{"formula": "W (110) (Pm-3n)/Sr3GeO (100) (Pnma) Schottky contact", "xc": "r²SCAN+rVV10 with HSE06 band edges", "remark": "this method failed a lab check: a barrier's change between two metals on one substrate", "n-type SBH [eV]": 0.311, "p-type SBH [eV]": 0.346}
{"formula": "Re (10-10) (P63/mmc)/BaSi2O5 (100) (Pnma) Schottky contact", "xc": "r²SCAN+rVV10 with HSE06 band edges", "remark": "this method failed a lab check: a barrier's change between two metals on one substrate", "n-type SBH [eV]": 1.50, "p-type SBH [eV]": 5.18}
{"formula": "NiSb (10-11) (P63/mmc)/CdSnP2 (100) (I-42d) Schottky contact", "xc": "r²SCAN+rVV10 with HSE06 band edges", "remark": "this method failed a lab check: a barrier's change between two metals on one substrate", "n-type SBH [eV]": 0.421, "p-type SBH [eV]": 0.778}
{"formula": "WSe2 monolayer/Hf (0001) interface", "xc": "r²SCAN+rVV10 with HSE06 band edges", "remark": "this method failed a lab check: a barrier's change between two contacts, against spectra", "n-type SBH [eV]": 0.737, "p-type SBH [eV]": 1.01}
{"formula": "LaPd3 (110) (Pm-3m)/La2O2Te (103) (I4/mmm) Schottky contact", "xc": "r²SCAN+rVV10 with HSE06 band edges", "remark": "this method failed a lab check: a barrier's change between two metals on one substrate", "n-type SBH [eV]": 1.34, "p-type SBH [eV]": 1.28}
{"formula": "V3Si contact to ZnTe (001)", "xc": "r²SCAN with HSE06 band edges", "remark": "this method failed a lab check: a barrier's change between two contacts on one III–V crystal; this method failed a lab check: a barrier's change between two nitrides or other such compounds on Si or Ge", "n-type SBH [eV]": 1.55, "p-type SBH [eV]": 0.409}
{"formula": "Fe3Si (111) (Fm-3m)/SiO2 (001) (I-42d) Schottky contact", "xc": "r²SCAN+rVV10 with HSE06 band edges", "remark": "this method failed a lab check: a barrier's change between two metals on one substrate", "n-type SBH [eV]": 3.12, "p-type SBH [eV]": 4.71}
{"formula": "GaS monolayer/ZrSiSe interface", "xc": "r²SCAN+rVV10 with HSE06 band edges", "remark": "this method failed a lab check: a barrier's change between two contacts, against spectra", "n-type SBH [eV]": 1.34, "p-type SBH [eV]": 1.93}
{"formula": "CuAl (10-1) (C2/m)/RbLuS2 (0001) (R-3m) Schottky contact, coincidence cell 2", "xc": "r²SCAN+rVV10 with HSE06 band edges", "remark": "this method failed a lab check: a barrier's change between two metals on one substrate", "n-type SBH [eV]": 3.00, "p-type SBH [eV]": 0.230}
{"formula": "CoGe (100) (C2/m)/C (110) (Fd-3m) Schottky contact", "xc": "r²SCAN+rVV10 with HSE06 band edges", "remark": "this method failed a lab check: a barrier's change between two metals on one substrate", "n-type SBH [eV]": 4.55, "p-type SBH [eV]": 0.750}
{"formula": "LaPb3 (100) (Pm-3m)/SrZrN2 (10-14) (R-3m) Schottky contact", "xc": "r²SCAN+rVV10 with HSE06 band edges", "remark": "this method failed a lab check: a barrier's change between two metals on one substrate", "n-type SBH [eV]": -0.140, "p-type SBH [eV]": 1.29}
{"formula": "P-62m TaN(10-11) on R-3c NaNO3(10-11)", "xc": "r²SCAN+rVV10 with HSE06 band edges", "remark": "this method failed a lab check: a barrier's change between two metals on one substrate", "n-type SBH [eV]": 1.82, "p-type SBH [eV]": 3.31}
{"formula": "a-Al0.8Zr0.2O1.6/GaN", "xc": "r²SCAN with hybrid band edges", "remark": "a learned potential made the glass; this method failed a lab check: barrier for electrons", "CBO (Al0.8Zr0.2O1.6 minus GaN) [eV]": 2.54}
{"formula": "Ta2N (11-2-1) (P-31m)/BeSiN2 (100) (Pna21) Schottky contact", "xc": "r²SCAN+rVV10 with HSE06 band edges", "remark": "this method failed a lab check: a barrier's change between two metals on one substrate", "n-type SBH [eV]": 3.62, "p-type SBH [eV]": 2.88}
{"formula": "Mo2GaC (0001) (P63/mmc)/MnPS3 (001) (C2/m) Schottky contact", "xc": "r²SCAN+rVV10 with HSE06 band edges", "remark": "this method failed a lab check: a barrier's change between two metals on one substrate", "n-type SBH [eV]": 1.15, "p-type SBH [eV]": 1.84}
{"formula": "WC (10-10) (P-6m2)/Cu2ZnGeSe4 (001) (I-42m) Schottky contact", "xc": "r²SCAN+rVV10 with HSE06 band edges", "remark": "this method failed a lab check: a barrier's change between two metals on one substrate", "n-type SBH [eV]": 0.389, "p-type SBH [eV]": 0.406}